DFT results

pristine (0001) facet of Ru, ordered monolayer of the thiol C6H6S (R-SH → RS* + ½ H2, R = phenyl), 3.97 molecules/nm², 2 per cell | rev-vdW-DF2 (remark: this kind of calculation missed its lab check; a ring has leant over, and binds through its carbons) | monolayer thickness (from the uncoated surface's top atom to the molecules', not counting H) 4.9 Å